PBE run on Sn7Pt7Ta3Hf3 (R3, no. 146) finished: total magnetic moment per atom = 0.00 μB/atom
r2SCAN+rVV10 run on TaCI (Pmmn, no. 59) finished: mass density = 7.77 g/cm^3, E_coh = 6.19 eV per atom, DOS at the Fermi level = 0.007 per eV per atom
r2SCAN run on Mn3Li2O2Se2 (P2_1/m, no. 11) finished: E_f = -1.47 eV per atom
r2SCAN+rVV10 run on MnNa2Se3 (C2/m, no. 12) finished: mass density = 4.34 g/cm^3, decomposition energy ΔE_d (compound minus competing phases) = 11 meV per atom, E_coh = 3.30 eV per atom
r2SCAN run on SnScCuSe3 (Ama2, no. 40) finished: atomic volume = 22.6 A^3/atom
HSE06 run on ThBa2O4 (I4/mmm, no. 139) finished: computed bandgap energy = 4.43 eV
PBE run on CsOH·4H2O (P1, no. 1) finished: total magnetic moment per atom = 0.00 μB/atom
r2SCAN run on Lu2CsF7 (R-3m, no. 166) finished: total magnetic moment per atom = 0.00 μB/atom
r2SCAN+rVV10 run on barium hydroxide (Ba(OH)2) (Imm2, no. 44) finished: total magnetic moment per atom = 0.00 μB/atom
r2SCAN run on Au2Ta2Sc (I4/mmm, no. 139) finished: atomic volume = 18.6 A^3/atom
r2SCAN run on NaLiCo2N2 (P-4m2) finished: total magnetic moment per atom = 0.00 μB/atom
r2SCAN+rVV10 run on PdAgCsF4 (I-4m2, no. 119) finished: atomic volume = 21.3 A^3/atom
r2SCAN run on Ba2AuP (Cmcm) finished: mass density = 6.78 g/cm^3, E_coh = 3.76 eV per atom
r2SCAN+U, with Eu²⁺ and U = 5 eV run on EuCl2 (Pnma) finished: r2SCAN+U band gap including 4f electrons = 3.50 eV
r2SCAN run on Cs2SmSc2SbO8 (P-1) finished: atomic volume = 18.7 A^3/atom
GW (G0W0@r2SCAN) run on Cs2TlAlF6 (Fm-3m), start: r²SCAN finished: computed bandgap energy = 8.92 eV
PBE run on HgLiSBr (Pmma, no. 51) finished: mass density = 4.88 g/cm^3, E_coh = 2.41 eV per atom
PBE run on Ir9V7 (I4/mmm, no. 139) finished: largest atomic magnetic moment = 0.65 μB, J_s = 0.09 T, Fermi-level spin polarization magnitude = 4 %, energy by which FM order is favored over the best competing order = 5 meV per magnetic atom
r2SCAN run on AlKCs2F6 (P1, no. 1) finished: mass density = 4.07 g/cm^3, E_coh = 4.52 eV per atom
r2SCAN+rVV10 run on Cs4FeO2I2 (Immm) finished: computed smallest direct band-gap energy E_g,dir = 1.40 eV
r2SCAN+rVV10 run on GeNBr (Pca21) finished: E_f = -0.41 eV per atom
r2SCAN run on Rh2YH6 (C2/m, no. 12) finished: total magnetic moment per atom = 0.00 μB/atom
r2SCAN+rVV10 run on TcKF4 (P2_1/c, no. 14) finished: maximum altermagnetic splitting ΔE_max = 0.16 eV, mean altermagnetic band splitting = 0.028 eV, energy of the lowest non-altermagnetic order relative to the lowest altermagnetic order = 0.0 meV per magnetic atom
PBE run on In3Cs2I11 (C2, no. 5) finished: E_f = -0.80 eV per atom